Computed values

InN:O (P6_3mc, N_O = 4.5×10²⁰ cm⁻³, substitutional on 1.39% of the N sublattice), periodic dopants in charge state q = 0, undoped lattice parameters from r2SCAN, w/o SOC | TASK on r2SCAN geometries (remark: the same calculation in HSE06 missed its lab check) | calculated change in Eg on adding as many electrons to the undoped host in jellium: -0.024 eV | optical band gap widening (undoped host, same electron concentration, jellium background): 1.263 eV | optical effective mass of the undoped host with the same number of electrons added in a jellium background: 0.307 m_e | unscreened plasma energy ħω_p of the undoped host at the same electron density in jellium: 1.41 eV
antimony-doped 2H-WS2 (P63/mmc) at a doping level of 7.7×10²⁰ atoms/cm³ (2.08% S-site substitution), ordered uncharged dopants in a bulk layered crystal, r2SCAN+rVV10-optimized lattice of the undoped material, spin-orbit effects ignored | HSE06 on r2SCAN+rVV10 geometries (remark: this method missed its lab check) | calculated Eg(charged) − Eg(neutral) for the undoped host with as many holes in jellium: -0.039 eV | hole optical effective mass (undoped host, same hole concentration, jellium background): 0.720 m_e | bare plasma energy of the undoped host with the same number of holes in jellium: 1.21 eV
Zn-doped SiGe (F-43m, 6.25% of Ge sites substituted, 1.5×10²¹ cm⁻³), chemically ordered alloy, periodic neutral impurities, r2SCAN lattice of the undoped host, spin-orbit coupling neglected | TASK on r2SCAN geometries (remark: the same calculation in HSE06 missed its lab check) | calculated Eg(charged) − Eg(neutral) for the undoped host with as many holes in jellium: 0.070 eV | hole optical effective mass (undoped host, same hole concentration, jellium background): 0.367 m_e | bare plasma energy of the undoped host with the same number of holes in jellium: 3.32 eV
GaP (F-43m) with Zn on 6.25% of the Ga sites (1.5×10²¹ cm⁻³), periodic array of neutral dopants, at the undoped r2SCAN lattice, no spin-orbit coupling | LAK on r2SCAN geometries (remark: the same calculation in HSE06 missed its lab check) | calculated Eg(charged) − Eg(neutral) for the undoped host with as many holes in jellium: 0.042 eV | hole optical effective mass (undoped host, same hole concentration, jellium background): 0.514 m_e | bare plasma energy of the undoped host with the same number of holes in jellium: 2.03 eV
Sb-substituted diamond (Fd-3m, Sb/(Sb+C) = 3.12%, Sb content 5.5×10²¹ cm⁻³), periodic dopants in charge state q = 0, undoped lattice parameters from r2SCAN, w/o SOC | HSE06 on r2SCAN geometries (remark: this method missed its lab check) | calculated change in Eg on adding as many electrons to the undoped host in jellium: -0.117 eV | optical effective mass of the undoped host with the same number of electrons added in a jellium background: 0.455 m_e | unscreened plasma energy ħω_p of the undoped host at the same electron density in jellium: 4.10 eV
InSb (F-43m) with Ge replacing 6.25% of the Sb atoms (9.0×10²⁰ cm⁻³), ordered neutral dopants, r2SCAN+rVV10 lattice parameters of the pristine host, spin-orbit coupling neglected | TASK on r2SCAN geometries (remark: the same calculation in HSE06 missed its lab check) | calculated Eg(charged) − Eg(neutral) for the undoped host with as many holes in jellium: 0.007 eV | blue shift of the absorption edge of the undoped host at the same hole concentration in jellium: 0.629 eV | hole optical effective mass (undoped host, same hole concentration, jellium background): 0.390 m_e | bare plasma energy of the undoped host with the same number of holes in jellium: 1.79 eV
Cl_O-doped α-Ga2O3 (R-3c) at 4.17% O-site occupancy (2.6×10^21 cm^-3), periodic dopants in charge state q = 0, undoped lattice parameters from r2SCAN, w/o SOC | r2SCAN (remark: the same calculation in HSE06 missed its lab check) | calculated change in Eg on adding as many electrons to the undoped host in jellium: -0.038 eV | optical effective mass of the undoped host with the same number of electrons added in a jellium background: 0.536 m_e | unscreened plasma energy ħω_p of the undoped host at the same electron density in jellium: 2.58 eV